Computed values

α-cristobalite SiO2(101) with 4.9 single silanols per nm², reaction O-H* + GeCl4 → O-GeCl3* + HCl (first ligand exchange), 1.63 nm² cell / RPBE//r²SCAN+rVV10 (remark: r2SCAN+rVV10 missed its lab check on barriers; a higher saddle may lie on the way) / activation barrier (from the adsorbed state): 1.07 eV / transition-state energy (relative to the separated reactants): 1.34 eV / reverse barrier (from the adsorbed products): 0.91 eV / overall barrier (largest rise from any state to a later one, desorption included): 1.34 eV
OH-terminated amorphous InGaZnO$_{4}$ (6.9 OH nm⁻²), surface Ga atom (bonded to 4 O, and to N of the adsorbate; 1.0 Å below the adsorbate-free surface's top heavy atom) beside the adsorbed product of the step O-H* + Hf(NMe2)4 → O-Hf(NMe2)3* + HNMe2, areal coverage of 0.86 per square nanometer / PBEsol ΔSCF on r²SCAN+rVV10 geometries (remark: its lab check passed, but had no case like this; one small patch, and a learned potential made the glass; the surface is metastable, as it has a lower form; its calibration, in a metal, may not carry over; the product may have lower forms) / core-level Ga 2p3/2 binding energy (from the vacuum level of the adsorbate-free surface, calibrated to one measured line): 1121.64 eV
interstitial hydrogen in amorphous indium zinc oxide (In:Zn = 5:1) / DD-PBE0 (remark: a learned potential made the glass; leaves out levels buried in the valence band) / standard deviation over sites of the filled Kohn-Sham level of H (charge -1): 0.16 eV
cubic copper in Fm$\bar{3}$m, substitutional Cl-P pair (both on Cu sites), 108-site cell, d$_{pair}$ = 3.65 Å, site-to-site distance 3.57 Å, 4 host neighbors in common / DFT-r2SCAN / shortest P-Cu distance: 2.51 Å / displacement of P off the lattice site: 0.03 Å
surface reaction CHCHCHCCHCHC* + O* ⟶ CCHCHCCHCHC* + OH* on the Rh(211) slab / rev-vdW-DF2 (remark: not checked against measurements) / reaction energy (each species adsorbed separately): -0.66 eV
O$_{2}$ dissociation (O$_{2}$* → 2 O*) on Ru(0001) with 1.3 preadsorbed Cp ligands per nm², lateral cell area: 1.59 nm² / harmonic transition-state theory on r²SCAN+rVV10//rev-vdW-DF2 (remark: the same calculation in rev-vdW-DF2 missed its lab check on clean surfaces' barriers) / log10 of the backward rate constant in s⁻¹ (300 °C, per site at unit coverages): -21.4
gas-phase silylation Ru(C2H5)Cp(CO)2 + SiH4 → Ru(SiH3)Cp(CO)2 + C2H6 / ωB97X-D3(BJ) / Ru-C distance (reacting bond in the first reactant): 2.13 Å / Ru-C Mayer bond order (reacting bond in the first reactant): 0.91 / Hirshfeld charge on the Ru in the first reactant: 0.33 e / H-Si distance (reacting bond in the second reactant): 1.48 Å / H-Si Mayer bond order (reacting bond in the second reactant): 0.96
model of the native oxide film on cobalt, wurtzite CoO(0001) with bridging OH at a surface density of 5.7 nm⁻², HfCl4 adsorbed on a full inhibitor layer of acetylacetone (enol) (bound by Hacac + OH* → C5H7O2* + H2O; 2.8 per nm²), slab cell with a surface area of 1.40 nm² / transition-state theory on HSE06-D3(BJ)//r²SCAN+rVV10 (remark: not checked against measurements; with estimated vibrations) / Arrhenius activation energy of molecular desorption (250 °C): 2.33 eV / log10 of the rate constant of molecular desorption in s⁻¹ (150 °C): -9.8 / log10 of the rate constant of molecular desorption in s⁻¹ (250 °C): -4.5 / log10 of the rate constant of molecular desorption in s⁻¹ (350 °C): -0.9
amorphous TiO2 with 4.1 OH per nm², bis(ethylcyclopentadienyl)ruthenium adsorbed on a full inhibitor layer of butanethiol (bound by BuSH + OH* → C4H9S* + H2O; 2.7 per nm²), 1.46 nm² cell, gas at 10 Pa / transition-state theory on HSE06-D3(BJ)//r²SCAN+rVV10 (remark: not checked against measurements; one patch of a glass that a learned potential made; with estimated vibrations) / log10 of the equilibrium fractional coverage by the intact molecule, ignoring reactions (250 °C): -6.2
In in place of one Nb atom 3.3 Å below the Si-terminated NbSi2(10-12) surface / rev-vdW-DF2 (remark: this method missed its lab check on pure metals) / substitution energy (In taken from gaseous InH3 minus 3/2 H2, Nb returned to solid Nb): 1.73 eV / segregation energy (from the like site 4.1 Å deep, negative if this site is favored): -0.35 eV
a-In–Ga–Zn–O with cation ratio In:Ga:Zn = 5:1:3, In atom (bonded to 6 O at 2.12 to 2.38 Å), defect-free, melt-quenched sample 3 / r²SCAN with semicore states (remark: such values missed their lab check, which had only other elements; a learned potential made the glass) / quadrupole coupling C_Q of ¹¹⁵In: -182 MHz
(100)-oriented 180° domain boundary in polar orthorhombic ZrO$_{2}$, space group Pca2_1, with the tetragonal pattern reversed and the polar layers in register / HSE06 on r²SCAN+rVV10 geometries (remark: not checked against measurements) / calculated band gap (of a single domain, on the supercell's k-mesh): 5.5 eV / calculated band gap (with the walls, on the supercell's k-mesh): 5.5 eV / valence band edge relative to a single domain's: -0.04 eV / conduction band edge relative to a single domain's: -0.01 eV
bare α-Al$_{2}$O$_{3}$ (0001) substrate, N atom (in C8H24N4Ta; bonded to 2 C and Ta, and to Al of the surface; one of 2 alike) of reacted Ta(NMe2)5 (split into C8H24N4Ta (on Al and O) and C2H6N (on Al)), areal coverage of 0.73 per square nanometer / PBEsol ΔSCF on r²SCAN+rVV10 geometries (remark: its lab check passed, but had no case like this; other products may be lower) / core-level N 1s binding energy (from the vacuum level of the adsorbate-free surface, calibrated to one measured line): 404.47 eV
SiH3N(C(CH3)(NCH3))(CH3) adsorbed on Ni-terminated δ-Ni2Si(100) (axes b < a < c) / rev-vdW-DF2 (remark: this method missed its lab check; some starts fell apart, so it may be short-lived) / adsorption energy (negative if bound): -2.82 eV / formation energy (against CH4(g), NH3(g), SiH4(g) and H2(g)): 1.45 eV
cubic scandium trialuminide in Pm$\bar{3}$m, isolated [110] wire in vacuum, 0.78 nm in diameter,, 16-atom Al$_{12}$Sc$_{4}$ repeat unit, axial transport at 300 K / DFT-r2SCAN (remark: not checked against measurements; magnetic here, unlike the bulk, perhaps spuriously; functionals differ widely on its moments; its moments gain little, and may vanish with more k-points) / ballistic conductance: 3.80 G₀ / ballistic conductance per cross-sectional area: 0.624 ×10¹⁵ S/m² / ratio to the bulk's ballistic conductance per area: 1.09 / ratio to the bulk's conductivity (at the same constant relaxation time): 0.692 / share of the ballistic conductance in the majority spin channel: 65 %
*HCHO → *HCO + *H on the Al/Rh-terminated RhAl(110) facet / r²SCAN+rVV10//rev-vdW-DF2 (remark: the same calculation in rev-vdW-DF2 missed its lab check) / activation barrier from the adsorbed reactant: 0.45 eV / energy of the transition state relative to the gas-phase reactant: -0.96 eV
bare TiN(100), reaction Ru(dmbd)(CO)3 → Ru(CO)3* + dmbd* (Ru(dmbd)(CO)3 = tricarbonyl(2,3-dimethylbutadiene)ruthenium) at a full inhibitor layer of butanal (bound by butanal → C4H7O* + ½ H2; 5.6 per nm²), 1.78 nm² cell, gas at 10 Pa / transition-state theory on optB88-vdW//r²SCAN+rVV10 (remark: not checked against measurements; from a constrained structure, not a true saddle; the final products' energy is unknown; the inhibitors move aside, over an unknown barrier; with estimated vibrations) / log10 of the net rate per site in s⁻¹, ignoring competing reactions (150 °C): -59.6 / log10 of the net rate per site in s⁻¹, ignoring competing reactions (250 °C): -48.9 / log10 of the net rate per site in s⁻¹, ignoring competing reactions (350 °C): -41.6
Ta-for-Hf substitution in a freestanding 1T-phase HfSe$_{2}$ monolayer / DFT-HSE06 (remark: such sites, shapes and spins missed their lab check) / net spin moment (charge -1): 2 μB / distance from the Ta atom to its nearest neighbour, Se (charge -1): 2.64 Å / Bader charge of the Ta atom (charge -1): 1.72 e / net spin moment (charge -2): 3 μB / distance from the Ta atom to its nearest neighbour, Se (charge -2): 2.67 Å / Bader charge of the Ta atom (charge -2): 1.63 e
AlCl₃* → AlCl₂* + Cl* on the Al-terminated Al₃Ta(110) surface / harmonic transition-state theory on r²SCAN+rVV10//rev-vdW-DF2 (remark: the same calculation in rev-vdW-DF2 missed its lab check on barriers) / log10 of the forward rate constant in s⁻¹ (200 °C): 6.5 / log10 of the forward rate constant in s⁻¹ (300 °C): 7.7 / log10 of the forward rate constant in s⁻¹ (400 °C): 8.5 / log10 of the backward rate constant in s⁻¹ (300 °C, per site at unit coverages): 11.8 / log10 of the reaction probability per collision from the gas (300 °C): 0.0
gas-phase dissociative ionization e⁻ + Si(OH)2(OMe) → Si(OH)2⁺ + OCH3 + 2 e⁻ / r²SCAN-D4//ωB97X-D3(BJ) (remark: not checked against measurements) / thermochemical threshold energy at 0 K: 11.72 eV
gaseous FSO3H, name: fluorosulfonic acid / r²SCAN-D4//ωB97X-D3(BJ) / adiabatic ionization energy: 11.72 eV
[MoO$_{4}$]²⁻ + C$_{6}$H$_{6}$O$_{2}$ ⇌ [MoO$_{3}$(C$_{6}$H$_{4}$O$_{2}$)]²⁻ + H$_{2}$O in water, ligand, in any protonation state: catecholate / ωB97M-V/SMD//B3LYP-D4 with 12 explicit outer waters plus a DLPNO-CCSD(T) correction found without them (remark: not checked against measurements, and ωB97M-V/SMD's mean absolute error on binding constants is 1.8 log units) / log10 of the equilibrium constant at 25 °C: 2.4
SiFN(CH$_{3}$)$_{2}$ adspecies on the Si termination of NiSi$_{2}$(111) / optB88-vdW//rev-vdW-DF2 (remark: the same calculation in rev-vdW-DF2 missed its lab check) / formation energy (against CH4(g), NH3(g), SiH4(g), HF(g) and H2(g)): -0.59 eV
gaseous Mo(CO)3(PMe3)⁺, doublet, cation of: tricarbonyl(trimethylphosphine)molybdenum / ωB97X-D3(BJ) / highest Hirshfeld spin population on one carbonyl ligand: 0.16 / Hirshfeld spin population on the trimethylphosphine ligand: 0.07